First-principles data

Within PBEsol, IrNiSi4 (P4/mmm) is found to have a lowest zone-center optical phonon frequency (negative if imaginary) of 130.1 cm^-1.
Ta2VMo (Fm-3m) was studied in GW (G0W0@PBEsol), where its calculated bandgap equals 0.00 eV.
Mn2SnSe4 (Cmmm) was studied in AM05, where its D(E) averaged from about 0.2 eV below to about 0.2 eV above EF equals 0.143 states/eV per atom and its maximum local spin moment equals 4.234 Bohr magnetons.
MnHfO3 (R-3) was studied in B3PW91, where its net magnetization equals 0.00 μB per atom.
Y6WO12 (R-3) (+2.4% strain along the [0001] axis, no transverse cell relaxation) was studied in PBEsol, where its calculated bandgap equals 3.14 eV.
Within PET-OMat-S (machine-learned potential), CaPd2Zn2 (I4/mmm) is found to have a G_Hill of 16.40 GPa, a VRH Young's modulus of 45.81 GPa, a C11 of 83.46 GPa, a C12 of 59.41 GPa, a C13 of 73.43 GPa and a C33 of 112.8 GPa.
Fr2CsI3Cl6 (C2/m) was studied in PBEsol, where its highest zone-center phonon frequency of the computed cell equals 264.1 cm^-1 and its ΔE_mix vs. R-3m FrICl2 and R-3m CsICl2 equals 0.131 meV/atom.
ordered CaHf0.5Zr0.5P2 (P2/m) was studied in AM05 (remark: doubtful: it includes the strain energy of another functional's geometry), where its ΔHf equals -1.26 eV per atom.
Within HSE06, scandium orthotantalate (Cmc2_1) (remark: without LO-TO splitting) is found to have a maximum zone-center phonon frequency (no LO-TO splitting) of 988 cm^-1.
Al2Ni3As (R-3m) (in the unit cell of Mg2Ni3As) was studied in r²SCAN (remark: doubtful: the average over energy may be far from the value at the Fermi level itself, and can even change the other way), where its D(E) averaged from about 0.2 eV below to about 0.2 eV above EF equals 0.500 states/eV per atom.
Within PET-OMat-S (machine-learned potential), Ge4Si3C (Pm) (-1.2% (100) biaxial strain) is found to have a strain energy Es of 3.211 meV/atom and an average in-plane normal stress (+ tensile, − compressive) of -2.225 GPa.
Within MACE-MPA-0 (machine-learned potential), Zn2ScNO2 (Cmc2_1) is found to have an atomic volume of 12.8 A^3/atom.
Within HSE12s, Sc2AlN (P6_3/mmc) is found to have a bulk modulus K of 119 GPa.
Within HSE06, Mo2RuIr5Al4 (I4/mmm) is found to have an atomic volume of 13.6 A^3/atom.
BaWSe4 (I4_1/amd) (+1% (001) biaxial strain) was studied in r²SCAN, where its low-frequency dielectric constant equals 9.9.
Within mBEEF, TaPtAl (F-43m) is found to have a me* of 0.12 m_e.